Computed values

NiRuP (P4/nmm) / r2SCAN meta-GGA / plasma energy 4.21 eV / r.m.s. Fermi speed 4.64 ×10⁵ m/s / figure of merit ρ0λ 13.3 ×10⁻¹⁶ Ω m² / lowest Drude plasma frequency 4.14 eV / largest principal plasma frequency 4.25 eV / figure of merit ρλ along the optimal transport axis 13.0 ×10⁻¹⁶ Ω m²
ordered PdGe0.5Si0.5 (Pmn21) / r2SCAN meta-GGA / plasma energy 5.17 eV / r.m.s. Fermi speed 8.01 ×10⁵ m/s / figure of merit ρ0λ 15.2 ×10⁻¹⁶ Ω m² / lowest Drude plasma frequency 4.86 eV / largest principal plasma frequency 5.54 eV / figure of merit ρλ along the optimal transport axis 12.6 ×10⁻¹⁶ Ω m²